| Formula | System | Method | Remark | Result |
|---|---|---|---|---|
| an O vacancy near the interface of HfO2 on GaAs(110) | 5.4 Å into the amorphous HfO2 from interface 1, the upper (110) face of GaAs against HfO2, at a site bonded to 3 Hf | HSE06 hybrid DFT | one site in one model; the glass itself may hold the carrier; not converged with the cell's size; a lower structure may be missing; this method missed its lab check | Et − Ev (+2/0), GaAs 1.09 eV; E_CBM(GaAs) − ε(+2/0) 0.16 eV; thermodynamic charge-state transition energy (+2/0) measured from the valence band top of amorphous HfO2 4.50 eV; CTL (+2/0) depth below the a-HfO2 CBM 1.05 eV |
| an As vacancy near the interface of pseudomorphic Al0.25Ga0.75As on GaAs(001) | 9.2 Å into the GaAs from interface 1, at a site bonded to 4 Ga | HISS | one site in one model; a metastable level in HSE06; the same calculation in HSE06 missed its lab check | Et − Ev (+3/+2), GaAs 0.27 eV; Et − Ev (+2/+1), GaAs 0.07 eV; Et − Ev (+1/0), GaAs 1.01 eV; Et − Ev (0/-1), GaAs 0.92 eV |